DFT results

## V7Pt [Im-3m]
r²SCAN results
energy cost of the most favourable interchange of two atoms of different species: -0.17 eV

## gallium(III) telluride [Cc]
r²SCAN+rVV10 results
remark: another defect is cheaper
energy cost of the most favourable interchange of two atoms of different species: 2.42 eV

## Ag2HgGeSe4 [I-42m]
r²SCAN+rVV10 results
energy cost of the most favourable interchange of two atoms of different species: 0.08 eV

## Fe6CoGe [R3m], elements: metals
r²SCAN results
energy cost of the most favourable interchange of two atoms of different species: -0.16 eV

## CdSn2As2 [R-3m]
r²SCAN+rVV10 results
energy cost of the most favourable interchange of two atoms of different species: 0.19 eV

## Ga4As3N [P-43m]
r²SCAN results
energy cost of the most favourable interchange of two atoms of different species: 2.47 eV

## Ba2Ni2Ga [R-3m]
r²SCAN+rVV10 results
energy cost of the most favourable interchange of two atoms of different species: 0.58 eV

## ScZr9Al2 [P4/mmm]
r²SCAN results
energy cost of the most favourable interchange of two atoms of different species: 0.08 eV

## CuAu-ordered GaAs0.5P0.5
r²SCAN results
energy cost of the most favourable interchange of two atoms of different species: 2.90 eV

## NiPd4 [I4/mmm]
r²SCAN results
energy cost of the most favourable interchange of two atoms of different species: 0.26 eV

## Li3TaO4 [P2/c]
r²SCAN results
energy cost of the most favourable interchange of two atoms of different species: 1.70 eV

## BaY2S4 [Pnma]
r²SCAN+rVV10 results
energy cost of the most favourable interchange of two atoms of different species: 2.20 eV

## PdAg2 [C2/m]
r²SCAN results
energy cost of the most favourable interchange of two atoms of different species: -0.01 eV

## Pa2VS6 [P2_1/c]
r²SCAN+rVV10 results
energy cost of the most favourable interchange of two atoms of different species: 2.99 eV

## Y2Ir2Al [Immm]
r²SCAN results
energy cost of the most favourable interchange of two atoms of different species: 2.04 eV

## chalcopyrite copper indium telluride, elements: metals
r²SCAN results
energy cost of the most favourable interchange of two atoms of different species: 0.72 eV

## La3HfBi5 [P6_3/mcm], elements: metals
r²SCAN results
energy cost of the most favourable interchange of two atoms of different species: 2.67 eV

## YCu6Si2 [P4/mmm]
r²SCAN results
energy cost of the most favourable interchange of two atoms of different species: 0.46 eV

## CaSc2Te4 [R-3m], elements: metals
r²SCAN results
energy cost of the most favourable interchange of two atoms of different species: 1.00 eV

## MnOs [Pmma]
r²SCAN results
energy cost of the most favourable interchange of two atoms of different species: 0.45 eV

## sodium bismuth sulfide [R-3m]
r²SCAN results
energy cost of the most favourable interchange of two atoms of different species: 0.51 eV

## Dy2Ir2Zn [Immm]
r²SCAN results
energy cost of the most favourable interchange of two atoms of different species: 1.33 eV

## TbPd5Sb [P4/mmm]
r²SCAN results
energy cost of the most favourable interchange of two atoms of different species: 2.14 eV

## magnesium silver antimonide [I-4c2]
r²SCAN results
energy cost of the most favourable interchange of two atoms of different species: 0.42 eV